{"compound": "clean In0.5Ga0.5As(110) slab", "system": "surface In atom (bonded to 2 As, and to F and Cl of the adsorbate; 0.7 Å below the adsorbate-free surface's top heavy atom) beside reacted ClF3 (split into Cl (on As and In), F (on Ga), F (on In) and F (on Ga and In)), surface coverage 0.69 nm⁻²", "method": "r2SCAN+rVV10", "remark": "the alloy is an ordered stand-in; other products may be lower", "shortest bond length In-As [Å]": 2.55, "longest bond length In-As [Å]": 2.57, "bond length In-F (to the adsorbate) [Å]": 2.09, "bond length In-Cl (to the adsorbate) [Å]": 2.71}